DFT results

With r²SCAN+rVV10, we obtain for C₁₈H₁₀Ca₂CuO₁₄ (No. 2) a 2p-projected electron count per O site in the occupied bands of 4.8 and a band center ε_2p − E_VBM of occupied O states of -3.46 eV. Calculations on Ga₄Zn₂Ti₃ (No. 12) with r²SCAN yield a formation enthalpy of -0.39 eV/atom. With r²SCAN, we obtain for Ta4Au2CN (P-3m1) a free-carrier plasma frequency of 4.62 eV, a Fermi velocity v_F (rms) of 5.22 ×10⁵ m/s, a ρλ of 13.0 ×10⁻¹⁶ Ω m², a minimum plasma energy ħω_p of 3.72 eV, a plasma frequency along the direction where it is highest of 5.00 eV and a ρλ product along the best axis of 10.8 ×10⁻¹⁶ Ω m². With r²SCAN, we obtain for Ga₃Ni₁₂Cr (No. 123) a volume scaling exponent of the magnetic moment of 1.94 and a B of 202 GPa. Calculations on Al₂Au₄Zr₃ (No. 12) with r²SCAN yield a modulus of elasticity in shear of 58.4 GPa, a tensile modulus of 153 GPa, a Poisson ratio (ν) of 0.31, a crystal density of 11.3 g/cm^3, a B of 130 GPa and a universal elastic anisotropy index of 0.52. With r²SCAN, we obtain for CoMn₃ (No. 123) an intensity reflection coefficient at 450 nm of 53 %, an intensity reflection coefficient at 550 nm of 49 %, an intensity reflection coefficient at 633 nm of 49 % and an intensity reflection coefficient at 650 nm of 49 %. Calculations on Y3FeAl3Ge2 (P-62m) with r²SCAN yield a largest magnetic moment from the spin density integrated over an atomic sphere of 2.09 Bohr magnetons. Calculations on PuRbH₂Br₈ (No. 2) with r²SCAN+rVV10 yield a Bader partial charge averaged over Rb sites of 0.88 e, a Bader partial charge averaged over Pu sites of 2.04 e, a Bader partial charge averaged over H sites of 0.21 e and a Bader partial charge averaged over Br sites of -0.42 e. With r²SCAN+rVV10, we obtain for CdPbNa₂Te₄ (No. 82) a computed minimum direct band gap of 0.83 eV and a computed E_g (with SOC) of 0.65 eV. Calculations on NdCrS3 (Pnma) with r²SCAN yield an EFG V_zz (Cr) of -2.33 ×10²¹ V/m², a quadrupole asymmetry parameter for chromium of 0.62, an unsigned quadrupole coupling constant (QCC) of Cr of 8.44 MHz and a highest ν_NQR(Cr) of 4.48 MHz. With r²SCAN, we obtain for Sn₂Rh₄Ni₂B (No. 139) an absorption cross section per particle volume (C_abs/V) for a small sphere immersed in water, 400 to 700 nm of 17 μm²/μm³ and an absorption cross section per particle volume (C_abs/V) for a small sphere immersed in water, 700 to 1350 nm of 3.3 μm²/μm³. Calculations on Rh2Pt8Sb (C2/m) with r²SCAN yield a Rh magnetic moment of 0.88 Bohr magnetons. Calculations on CaLa2Bi9 (P4/mmm) with r²SCAN+rVV10 yield a d_NN(Bi–Bi) of 3.49 Å, a d_NN(Ca–Bi) of 3.49 Å and a d_NN(La–Bi) of 3.49 Å. Calculations on AgZrHf (No. 107) with r²SCAN yield a bulk elastic modulus of 114 GPa. Calculations on Al₃Ni₁₂Sb (No. 123) with r²SCAN yield a bulk elastic modulus of 198 GPa. With r²SCAN, we obtain for FrCmO2 (P63/mmc) a magnitude of the Cm spin magnetic moment with spin-orbit coupling of 6.26 Bohr magnetons. With r²SCAN+U+rVV10, we obtain for CrIn₃Cl₆ (No. 167) a d_NN(Cr–Cl) of 2.37 Å and a d_NN(In–Cl) of 3.11 Å. Calculations on AlMg₂SbO₆ (No. 146) with r²SCAN shifted to the HSE06 gap yield an E_onset (direct absorption, α = 1/μm) of 5.32 eV, a computed absorption onset relative to the band gap of 0.13 eV, an E_onset (direct absorption, α = 10/μm) of 5.89 eV, a 589 nm absorption coefficient due to k-conserving transitions of 0.00 per μm and an ideal solar cell efficiency for a 0.5 μm thick absorber with direct absorption only of 0.0 %. With r²SCAN, we obtain for Al₅Ag₄La₂ (No. 71) a La 5d partial density of states at the Fermi level per eV per La atom of 0.46, a La 4f partial density of states at the Fermi level per eV per La atom of 0.068, an Ag 4d partial density of states at the Fermi level per eV per Ag atom of 0.034 and an Al 3p partial density of states at the Fermi level per eV per Al atom of 0.23. Calculations on SnNi₄Lu (No. 216) with r²SCAN yield a free-carrier plasma frequency of 2.99 eV, a Fermi velocity v_F (rms) of 2.78 ×10⁵ m/s and a ρλ of 16.2 ×10⁻¹⁶ Ω m². With r²SCAN+rVV10, we obtain for C₁₃H₁₀BrNO (No. 4) a formation enthalpy of -0.06 eV/atom. With r²SCAN+rVV10, we obtain for C₂₀H₁₀F₂N₂O₂ (No. 2) a stiffness matrix element C44 of 11.5 GPa, a stiffness matrix element C55 of 6.6 GPa, a stiffness matrix element C66 of 3.7 GPa, a stiffness matrix element C14 of -0.5 GPa, a stiffness matrix element C15 of 2.4 GPa and a stiffness matrix element C16 of 0.4 GPa. With r²SCAN, we obtain for Sc₆AuSe₅ (No. 12) an Au 5d partial density of states at the Fermi level per eV per Au atom of 0.064, a Sc 3d partial density of states at the Fermi level per eV per Sc atom of 0.53 and a Se 4p partial density of states at the Fermi level per eV per Se atom of 0.047. With r²SCAN, we obtain for Ba₄KF₁₀ (No. 87) a net magnetization of 0.07 Bohr magnetons per atom.